tetragonal NbVO4 in P-421m, no. 113 (spins alternating (100) planes) was studied in DFT-PBEsol (remark: doubtful), where its density of states within about 0.4 eV of the Fermi energy equals 0.561 states/eV per atom. monoclinic W2ZrN3 in C2/m, no. 12 was studied in DFT-PBEsol, where its density of states within about 0.4 eV of the Fermi energy equals 0.517 states/eV per atom. Within DFT (LDA), NbSiC2 in P3m1 (at 8 GPa) (remark: doubtful: the average over energy may be far from the value at the Fermi level itself, and can even change the other way) is found to have a density of states within about 0.4 eV of the Fermi energy of 0.263 states/eV per atom. Within DFT-PBE, Pd (remark: doubtful) is found to have a density of states within about 0.4 eV of the Fermi energy of 1.683 states/eV per atom. trigonal MoWNb2S8 in P3m1, no. 156 was studied in r²SCAN+D3(BJ) (remark: doubtful), where its density of states within about 0.4 eV of the Fermi energy equals 0.341 states/eV per atom. Within DFT (LDA), trigonal Zr2Hf3S5Te5 in P3m1, no. 156 (+1.5% biaxial strain in the (0001) plane) (remark: doubtful) is found to have a density of states within about 0.4 eV of the Fermi energy of 0.209 states/eV per atom. Within DFT (LDA), orthorhombic Ti2ZrHfGe4Si4 in C222, no. 21 (+1.5% uniaxial strain along [010]) is found to have a density of states within about 0.4 eV of the Fermi energy of 0.381 states/eV per atom. Within DFT (LDA), trigonal TiMo3S5Se3 in P3m1, no. 156 (on the lattice of Hf3TiS5Se3) is found to have a density of states within about 0.4 eV of the Fermi energy of 0.873 states/eV per atom. Within DFT-r2SCAN, hexagonal AgMg14Sb in P-6m2, no. 187 (+2% uniaxial strain along [0001], other dimensions held) is found to have a density of states within about 0.4 eV of the Fermi energy of 0.351 states/eV per atom, a total energy per atom referenced to zero strain of 2.265 meV atom⁻¹ and an axial stress under uniaxial loading (tensile positive) of 1.677 GPa. Within DFT-PBE, monoclinic ZrHf5N6 in C2/m, no. 12 (-2% biaxial strain in the (001) plane) is found to have a density of states within about 0.4 eV of the Fermi energy of 0.286 states/eV per atom. Within DFT-PBEsol, cubic Pa3Sb4 in I-43d, no. 220 (+0.5% uniaxial strain along [110]) is found to have a density of states within about 0.4 eV of the Fermi energy of 2.156 states/eV per atom, a total energy per atom referenced to zero strain of 0.266 meV atom⁻¹ and an axial stress under uniaxial loading (tensile positive) of 0.587 GPa. orthorhombic ReW2S6O3 in Cmmm, no. 65 was studied in DFT-PBEsol, where its density of states within about 0.4 eV of the Fermi energy equals 0.369 states/eV per atom. monoclinic ZrTa2CN2 in Cm, no. 8 was studied in DFT (LDA), where its density of states within about 0.4 eV of the Fermi energy equals 0.418 states/eV per atom. TiAl12 in Im-3 was studied in DFT-PBE, where its density of states within about 0.4 eV of the Fermi energy equals 0.542 states/eV per atom. cubic Ni2FeO4 in Fd-3m, no. 227 (-1.5% biaxial strain in the (001) plane) was studied in DFT-PBEsol (remark: doubtful), where its density of states within about 0.4 eV of the Fermi energy equals 0.746 states/eV per atom, its total energy per atom referenced to zero strain equals 1.919 meV atom⁻¹ and its direction-averaged in-plane stress σ_ip (positive for tension) equals -2.483 GPa. Within DFT-PBE, ZrMnSi in Pnma (no spin) (remark: doubtful) is found to have a density of states within about 0.4 eV of the Fermi energy of 0.995 states/eV per atom.